| crystal | case | functional | remark | lower limit of log10 of the uptake-rate ratio Cu(111)/SiOCH at 150 °C | maximum log10 ratio of uptake rates, Cu(111) over SiOCH, at 150 °C (upper bound) |
|---|---|---|---|---|---|
| pristine Cu(111) against a methylated amorphous SiO2 model of SiOCH bearing 2.8 Si-CH3 and 1.4 OH groups per nm² | initial uptake of bis(ethylcyclopentadienyl)ruthenium after the inhibitor butylphosphonic acid (100 Pa; a layer with a one-molecule gap in each cell wherever it stays, which leaves SiOCH with none), 10 Pa precursor partial pressure | transition-state theory on rev-vdW-DF2//r2SCAN+rVV10 (no better than guessing on published processes) | this method missed its lab check on sticking probabilities; first steps on ideal surfaces, not a film's selectivity; one patch of a glass that a learned potential made; the limits are for a further step that takes 1 s or no time; the slab may have a lower form; this approach missed its lab check on selectivity; uptake on Cu(111) is rough; uptake on SiOCH may be too high | -14.3 | -11.3 |